Within r2SCAN+rVV10, an I atom (in HfI3; bonded to Hf, and to Ir of the surface; one of 2 alike) of reacted HfI4 (split into HfI3 (on Ir and O) and I (on Ir)) on Ir(111)-(2×2) with 0.25 ML of O in fcc sites (areal coverage of 0.98 per square nanometer) (remark: other products may be lower) is found to have a d_I-Hf of 2.99 Å, an I(adsorbate)-Ir(surface) bond distance of 2.67 Å and a z coordinate relative to the highest non-hydrogen atom of the slab without adsorbate of 1.5 Å. An I atom (bonded to Hf; accepting 2 H bonds from O; one of 4 alike) of intact adsorbed HfI4 on hydroxylated α-Al₂O₃ (0001) facet with bridge-bonded OH at a surface concentration of 15.3/nm² (areal coverage of 0.73 per square nanometer) was studied in r2SCAN+rVV10, where its d_I-Hf equals 2.91 Å, its shortest H···acceptor distance among hydrogen bonds accepted from O equals 2.62 Å and its z coordinate relative to the highest non-hydrogen atom of the slab without adsorbate equals 3.0 Å.